Computed values

When GeSb2S4 (I-4m2) is calculated with PET-OMAD-S (machine-learned potential), the lowest zone-center optical phonon frequency (negative if imaginary) is -146.1 cm^-1.

When Co5MoTa6 (#71) is calculated with EAM (force field) (remark: not the ground state; without LO-TO splitting), the highest phonon wavenumber at q = 0 (without LO–TO splitting) is 236 cm^-1.